Computed values

HISS run on rhombohedral KSbF6 (#148) finished: elastic Debye temperature θD = 163.6 K
hybrid DFT (HSE06) run on orthorhombic GaInPAs (#25) finished: theoretical electronic band gap = 1.13 eV
PET-OMAD-S (machine-learned potential) run on Ba2Ag2HfSe4S (Cm) (remark: without LO-TO splitting) finished: highest Γ-point phonon frequency = 249 cm^-1
PET-OMAD-S (machine-learned potential) run on monoclinic Ru2CuAl6 (#12), at 2.5 GPa finished: atomic volume = 13.6 Å3/atom